{"formula": "MoSeS", "sg": "P3m1", "xc": "vdW-DF3-opt2", "volume per atom [Å³ per atom]": 18.9}
{"formula": "Pt2Ge3", "sg": "Pnma", "xc": "r2SCAN meta-GGA", "volume per atom [Å³ per atom]": 17.6}
{"formula": "Ag1 Mg1 Na1 Te2", "sg": "Pmc2_1, #26", "xc": "HSE06 hybrid DFT", "calculated band gap [eV]": 1.95}
{"formula": "Cu1 Lu1 S3 Sn1", "sg": "Cmcm, #63", "xc": "r2SCAN meta-GGA", "calculated density [g/cm3]": 6.13, "energy relative to competing phases [meV per atom]": 49, "cohesive energy of the solid [eV atom⁻¹]": 4.54}
{"formula": "K3ICl4", "sg": "P-3m1", "xc": "r2SCAN meta-GGA", "volume per atom [Å³ per atom]": 35.1}
{"formula": "Cs1 N2 V1", "sg": "Fd-3m, #227", "xc": "r2SCAN meta-GGA", "ε(0)": 55.3}
{"formula": "Mg4 Sb2 Sr1 Te2", "sg": "R-3m, #166", "xc": "r2SCAN meta-GGA", "maximum eigenvalue of the hole effective-mass tensor [m_0]": 2.56, "energy separation to the next band at the valence band maximum [eV]": 0.00, "minimum energy separation to the next conduction band for states near the CBM [eV]": 0.08, "smallest energy separation to the next band among states near the valence band maximum [eV]": 0.00, "electron Fermi surface complexity factor (r2SCAN)": 10.1}
{"formula": "Fe1 Ir1 Y1", "sg": "Imma, #74", "xc": "r2SCAN meta-GGA", "transport spin polarization [%]": 9, "min. plasma freq. over all directions [eV]": 3.79, "ωp (maximum over directions) [eV]": 4.00, "resistivity–mean free path product [10⁻¹⁶ Ω m²]": 14.9, "resistivity times electron mean free path along the axis where the product is smallest [10⁻¹⁶ Ω m²]": 13.5, "resistivity × electron MFP, worst axis [10⁻¹⁶ Ω m²]": 16.5}
{"formula": "Al2 Ca1 Si2", "sg": "P-3m1, #164", "xc": "phonons alone in PBEsol, at 300 K", "electronic mean free path ℓ at T = 300 K [nm]": 14.6}
{"formula": "Li1 Nb1 S2", "sg": "R3m, #160", "xc": "r²SCAN, of the electrons alone", "refractive index": 3.403}
{"formula": "Al1 Zn5", "sg": "Cmmm, #65", "xc": "PBEsol, Reuss's bound at 300 K", "PBEsol-calculated K_Reuss at 300 K [GPa]": 77}
{"formula": "O5 S1 Ti1", "sg": "P4/n, #85", "experiment": "O5 S1 Ti1 (phase not stated): formation enthalpy = -1637 kJ/mol (298 K)", "xc": "r²SCAN+rVV10", "formation enthalpy [eV atom⁻¹]": -2.24}